Compound  Symmetry  Case  Theory  Remark  Result
zinc-blende InAs  F-43m  Gd on In's site, neutral, 1e20 defects/cm³, 300 K, relaxation-time approximation  HSE06 (partly with r2SCAN force constants) + T-matrix and Boltzmann transport  the same calculation in r2SCAN missed its lab check  phonon frequency (below which 50% of the heat is carried) 0.92 THz; phonon mean free path (below which 50% of the heat is carried) 280 nm
clean (0001) surface of ruthenium  -  N atom (bonded to H and 2 C, and to Ru of the surface) of intact adsorbed HNEt2, coverage 0.99 × 10¹⁴ cm⁻²  RPBE ΔSCF on r2SCAN+rVV10 geometries  not checked against measurements  core-level N 1s binding-energy shift (relative to N bonded to H and 2 C in gaseous HNEt2, after adding the adsorbate-free surface's work function) 0.10 eV
O3 adsorbed on tetragonal SrTiO3(001) with a hydroxylated SrO termination carrying 3.3 OH shared between two Sr atoms and 3.3 lattice OH per square nanometre  -  adsorbed as the whole molecule, 0.83 per square nanometre  r2SCAN+rVV10  the gap nearly closes, so it's sensitive to the cell and method; the real surface's reconstruction is left out; the surface is metastable, as it has a lower form; at best metastable, as a reacted form is lower in r2SCAN+rVV10  deformation energy of the surface 0.47 eV; deformation energy of the adsorbate 0.19 eV; interaction energy of the deformed adsorbate and surface -1.68 eV; nonlocal dispersion term of the adsorption energy -0.19 eV; zero-point energy change on adsorption 0.02 eV; highest harmonic wavenumber of the adsorbate 1064 cm-1
β-ZrF4(-111)  -  ligand transfer F* + SOCl2 → Cl* + SOFCl, which hands Cl to a top Zr atom (originally bonded to 6 F), 1.80 nm² cell  HSE06-D3(BJ)//r2SCAN+rVV10  not checked against measurements  adsorption energy before reaction (negative if bound) -0.77 eV; reaction energy (from the separated reactants to the separated products) 0.34 eV; reaction energy (from the separated reactants to the adsorbed products, before desorption) 0.79 eV; reaction energy (from the separated reactants to the separated products, in the surface's lowest form found) 0.18 eV